{"compound": "amorphous GeO2 network", "system": "reaction Ge-O + HF → Ge-F + H-O of one molecule with one Ge-O bond, at one 1.76 Å bond picked as typical, with the attacked Ge bonded to O at 1.75, O at 1.76, O at 1.77 and O at 1.77 Å, and the leaving O to 2 Ge at an angle of 126° to the bond", "method": "r2SCAN+rVV10", "remark": "a learned potential made the glass", "ZPE(pre-reaction complex) − ZPE(free molecule) − ZPE(empty glass) [eV]": 0.07}